We ran HSE06 on the (11-20) surface of wurtzite AlAs (space group P63mc) (10.1 Å film) and found that its electron affinity is 3.67 eV. Experiment gives AlAs (F-43m) an electron affinity of 3.5 eV (approximate value).
When hexagonal CaHCl(11-20) surface (space group P63/mmc, no. 194) (film 7.7 angstroms in thickness) is calculated with PBE+D3(BJ), the electron affinity is 1.71 eV.
When trigonal MgZnSSe(11-20) surface (space group P3m1, no. 156) (film 8.1 angstroms in thickness) is calculated with LDA, the electron affinity is 3.97 eV.
When a film, in (10-10) orientation, of GaN (thickness ~8 Å, In replacing the outermost Ga atoms) is calculated with PBE, the electron affinity is 4.42 eV.
When trigonal B3N2P(11-20) surface (space group P3m1, no. 156) (film 5.5 angstroms in thickness) is calculated with r2SCAN, the electron affinity is 4.04 eV.
We ran PBE on a film, in (100) orientation, of HfO2 (thickness ≈ 10 Å) and found that its electron affinity is 2.85 eV.
When orthorhombic Al2GaP2As(010) surface (space group Imm2, no. 44) (film 5.9 angstroms in thickness) is calculated with PBEsol, the electron affinity is 5.04 eV.
We ran PBEsol on orthorhombic Pb2ZrTiO6(010) surface (space group Amm2, no. 38) (film 12.0 angstroms in thickness) and found that its electron affinity is 3.13 eV.